Calculated properties

* rhombohedral perovskite lanthanum aluminate, Rh dopant on a La site: DFT-r2SCAN shortest Rh–O bond length, q = +2 1.80 angstrom, magnitude of the Rh displacement from its lattice site for defect charge +2 0.82 angstrom, shortest Rh–O bond length, q = 0 1.93 angstrom, magnitude of the Rh displacement from its lattice site for defect charge 0 0.94 angstrom, shortest Rh–O bond length, q = -1 2.12 angstrom, magnitude of the Rh displacement from its lattice site for defect charge -1 0.86 angstrom